Crystal, Space group, Case, Method, Remark, Result
amorphous InGaZnO4 of low density (5.24 g/cm³), -, "Ga atom (bonded to 4 O; 3.88 Å from the defect) at an O vacancy (charge +2; the missing O was bonded to 2 Ga and 1 Zn; nearest metals Ga at 2.2 Å, Zn at 2.3 Å, Ga at 2.6 Å, Zn at 3.0 Å and Ga at 3.3 Å)", DFT (r2SCAN), "not checked against measurements; a learned potential made the glass; the structure isn't a minimum in HSE06; includes a lasting rearrangement of the glass; without the cell's charged background, about 0.2 eV higher per unit of positive charge; with the core hole its sign may differ", "initial-state gallium 1s core-electron binding energy minus its mean value in the film without defects 0.32 eV; initial-state contribution to the Ga 1s binding energy shift, referenced to the same atom with no defect present -0.12 eV"
gas-phase reaction SiMe2(NMe2)2 + HF → SiMeF(NMe2)2 + CH4, -, -, CCSD(T)//PBE0-D3(BJ), not checked against measurements; the barrier from the reactants' complex may be much higher, "enthalpy of activation at 298 K (one step, relative to separated reactants) 143.7 kJ/mol"
a-GaZnO (Ga:Zn = 5:1), -, "Ga atom (bonded to 5 O at 1.84 to 2.22 Å), defect-free, quenched sample 1", HSE06 on r2SCAN geometries, such values missed their lab check; a learned potential made the glass, nuclear quadrupole coupling constant C_Q of ⁷¹Ga 26.4 MHz
a-InZnO (In:Zn = 2:1), -, "O atom (bonded to 3 In and 1 Zn at 2.04 to 2.57 Å), defect-free, quenched sample 2", HSE06 on r2SCAN geometries, such values missed their lab check; a learned potential made the glass, ¹⁷O C_Q 2.01 MHz
unmodified α-Al2O3(0001) surface, -, "reaction Al* + CH3OH(g) → Al(OCH3)* + H* (on O) at a top Al atom (originally bonded to 3 O), 1.37 nm² cell", rev-vdW-DF2//r2SCAN+rVV10, not checked against measurements, energy of reaction for ligand uptake -1.66 eV
Hf-doped wurtzite GaN with Hf on 12.5% of cation sites and charge-compensating vacancies on 4.17% of cation sites, -, "stress-free, one quasi-random Ga40Hf6N48 cell, lowest unconstrained path found for polarization reversal in 48 formula units", r2SCAN+rVV10, not checked against measurements, ΔEsw (switching barrier) 87.6 meV per formula unit
CH3NH adsorbed on Ir(111), -, -, rev-vdW-DF2, this method missed its lab check, "formation energy referenced to gas-phase CH4, NH3 and H2 0.30 eV"
the reaction CH3C(CH)O* + O* → CH3C(C)O* + OH* on Rh(111), -, -, rev-vdW-DF2, -, "dTS(C-H), breaking bond 1.43 Å; H-O separation at the saddle point for the nascent bond 1.30 Å; modulus of the imaginary harmonic frequency of the transition structure on a rigid slab 1694 cm⁻¹; q_Bader(ads) at the TS -1.11 e; zero-point vibrational energy correction to the forward reaction barrier -0.19 eV"
MFM capacitor of tetragonal (P4mm) KNbO3 (001) with its TiN(001) top and bottom electrodes shorted, -, "17 cation planes thick, ending in NbO2, rock-salt TiN strained to fit the film, abrupt single-domain model, planes counted from the interface that the polarization points away from", r2SCAN+rVV10, not checked against measurements; the electrode is strained by up to 6.0%, out-of-plane polar displacement of cations relative to anions in cation layer 13 0.10 Å; out-of-plane polar displacement of cations relative to anions in cation layer 14 0.05 Å; out-of-plane polar displacement of cations relative to anions in cation layer 15 0.05 Å; out-of-plane polar displacement of cations relative to anions in cation layer 16 0.00 Å; out-of-plane polar displacement of cations relative to anions in cation layer 17 -0.03 Å
perovskite-type SrTiO3 in which tin replaces 3 of the titanium atoms in 8 formula units, -, "one quasi-random cell, stress-free, space group P1, pseudocubic axes a ≤ b ≤ c, single domain at 0 K and fixed strain", DFT-LDA, "the same calculation in r2SCAN+rVV10 missed its lab check; functionals disagree on how polar it is; seems to include a switch that may be irreversible; the cell is polar, so this may be a frozen ferroelectric's response; omits the quantum motion that keeps real SrTiO3 non-polar", "εr along b between E = −1 and +1 MV/cm 127; polarisation response to a 1 MV/cm field along b, in the less polarisable sense 7.82 μC/cm²; energy storage density at 1 MV/cm along b, in the stiffer direction 3.11 J/cm³; P_ind along b at 1 MV/cm (softer field polarity) 14.41 μC/cm²; charged energy density for a b-axis field of 1 MV/cm with the dielectrically softer polarity 3.16 J/cm³"
the aqueous cleavage of the In-O bond of In(OH)F(H2O)-OIn(OH)2(H2O) (a cluster model of In2O3) by HCl, -, "3 further explicit waters, etchant at 1 mol/L, its parts already together, a path on which the metal first binds the new group", r2SCAN-D4/SMD//B3LYP-D4, "this method missed its lab check; includes the metal's uptake of water; the metal may hold too few waters; forms with a further bridge, which can be much lower, were left out", "ΔG of the reactant complex vs. separated reactants (25 °C) -97.3 kJ/mol; first transition-state free energy referenced to the reactants at infinite separation (indium–chlorine bond formation, 25 °C) -52.5 kJ/mol; ΔG(INT) relative to isolated reactants (bond unbroken, new metal-bound group other than H₂O, T = 25 °C) -114.0 kJ/mol; relative free energy of TS2 at 25 °C (In-O cleavage, separated reactants taken as zero) -75.7 kJ/mol; product-complex free energy at 25 °C, referenced to the free reactants -80.6 kJ/mol"
the gas-phase dissociative ionization e⁻ + RhCp(py) → RhCp + pyridine⁺ + 2 e⁻, -, py: pyridine, r2SCAN-D4//ωB97X-D3(BJ), not checked against measurements, "Eth (thermochemical, 0 K) 11.11 eV"
RuAl (ruthenium aluminide), Pm-3m, "vacancy-mediated Cu diffusion, on Ru's site, paired with a vacancy of Ru", DFT (r2SCAN), this method missed its lab check; an upper bound, extrinsic diffusion activation energy (fixed vacancy concentration) 2.15 eV
defect complex V_O + 2 Cl near the heterointerface of an amorphous SiO2 film on amorphous InGaZnO4, -, 0.8 Å into the amorphous InGaZnO4 from interface 1, HISS, one site in one model; includes a wider rearrangement of the stack; not checked against measurements, energy released on binding 2 free Cl atoms at constant charge 0 6.03 eV
"originally adsorbate-free diamond(100) with rows of non-buckled dimers in 2×1 order, with 4.0 H nm⁻² added by adsorption", -, 1.01 nm² cell, r2SCAN+rVV10, from a provisional projection; r2SCAN+rVV10's magnetism here may be an artefact, "mean ICOHP of the intact C–C back bonds before modification, for surface C bonded to 1 H of the added atoms -12.84 eV; post-modification mean ICOHP of surviving C-C back bonds at surface C bonded to 1 added H -10.18 eV"
rupture of the Si–N linkage of Si(NHSiH3)2(OH)–NHSiH3 (a molecular model of silicon nitride) by H3PO4 and H3O⁺ acting together in water, -, "3 further explicit waters, etchant at 1 mol/L, its parts already together, associative path", r2SCAN-D4/SMD//B3LYP-D4, this method missed its lab check; ωB97M-V's Si-N barriers are far below those from measured etch rates, activation free energy at 25 °C (largest rise from the reactants or any earlier minimum) 40.0 kJ/mol; log10 of the per-bond transition state theory rate in s⁻¹ at 25 °C with 1 M preformed etchant complex 5.8
gaseous CrO2(NH2)2, -, name: diamidodioxochromium, ωB97M-V//ωB97X-D3(BJ), a structure keeps a stray imaginary mode, negative-ion energy change on relaxing from the neutral's geometry -0.82 eV
molecular N2 at an interstitial site in a-Ga-Zn-O (Ga:Zn atomic ratio 1:5), -, "at a site beside a void where it rests at charge 0 as an N2 molecule, with N bonded to no metal, and N bonded to Zn at 2.39 Å, Fermi level at the conduction band minimum, against N2 gas", DD-PBE0, a learned potential made the glass; not checked against measurements; without dispersion; one site in one model, formation energy in charge state 0 0.69 eV
"hydrogen interstitial defect in a-Ga-Zn-O, Ga/Zn = 1/1", -, 162-atom sample no. 5, HISS + transition-state theory with r2SCAN prefactors, "a learned potential made the glass; the activation energy is too high, to judge by measurements", "log D (base 10, D in cm²/s) for the +1 charge state at 100 °C -16.4; log D (base 10, D in cm²/s) for the +1 charge state at 200 °C -13.4; log D (base 10, D in cm²/s) for the +1 charge state at 300 °C -11.4; log D (base 10, D in cm²/s) for the +1 charge state at 400 °C -10.0"
gaseous GaMe(iBu), -, name: isobutyl(methyl)gallium, ωB97M-V//ωB97X-D3(BJ), -, proportion of Ga 4p character in the vertically ionised molecular orbital 39 %; proportion of Ga 4s character in the vertically ionised molecular orbital 22 %; proportion of C 2p character in the vertically ionised molecular orbital 21 %; proportion of H 1s character in the vertically ionised molecular orbital 6 %; proportion of the orbital vacated on vertical ionisation lying outside the occupied shells of the free atoms 8 %; √⟨r²⟩ of the orbital emptied upon vertical ionization 1.9 Å
gas-phase reaction SnH3(iPr) → SnH2 + C3H8, -, -, ωB97M(2)//PBE0-D3(BJ), not checked against measurements, "heat of reaction at 298 K (ΔH, negative if exothermic) 53.1 kJ/mol"
unimolecular decomposition of SiHFI(g) to SiFI(g) and H(g), -, -, CCSD(T)//ωB97X-D3(BJ), not checked against measurements, bond dissociation energy D_0 1.94 eV
wurtzite aluminum nitride, P63mc, "B on the Al site (B_{Al}), net spin 1 μB at charge +1 and 0 μB at charge 0", HISS, -, mass-weighted displacement ΔQ between charge states +1 and 0 3.17 amu^½ Å; maximum ionic displacement between the +1 and 0 charge states 0.52 Å
an isolated pair of neutral P and Rh atoms, -, "lowest electronic state found, relative to the separate atoms", scalar-relativistic LDA, not checked against measurements, interatomic potential energy U(r) at r = 0.5 Å 1239.1 eV; interatomic potential energy U(r) at r = 0.6 Å 706.3 eV; interatomic potential energy U(r) at r = 0.7 Å 427.6 eV; interatomic potential energy U(r) at r = 0.8 Å 264.3 eV; interatomic potential energy U(r) at r = 0.9 Å 159.8 eV; interatomic potential energy U(r) at r = 1 Å 94.76 eV